SnSi<sub>3</sub>O<sub>8</sub> [C2]
functional: DFT (PBE)
effective mass of electrons: 0.80 m₀

AlSrLi<sub>3</sub>Te<sub>4</sub> [P-43m], biaxially strained by +2% in the (001) plane
functional: DFT-LDA
effective mass of electrons: 0.30 m₀

TiHfI<sub>8</sub> [C2]
functional: DFT-LDA
remark: doubtful
effective mass of electrons: 3.64 m₀

Cu<sub>4</sub>OS [P-43m]
functional: DFT (PBEsol)
effective mass of electrons: 0.17 m₀

In<sub>4</sub>ThC<sub>4</sub> [I4/m]
functional: r2SCAN meta-GGA
effective mass of electrons: 0.29 m₀

Sn4S2TeSe [Pm], -1.2% biaxial strain in the (001) plane
functional: optB88-vdW
remark: doubtful: the k-points may have missed a band edge, or a crossing of bands
effective mass of electrons: 0.37 m₀

ZnCd<sub>3</sub>S<sub>2</sub>Se<sub>2</sub> [Cmm2]
functional: DFT (PBEsol)
effective mass of electrons: 0.09 m₀

GeSiO<sub>4</sub> [P-6m2]
functional: DFT (PBE)
effective mass of electrons: 0.51 m₀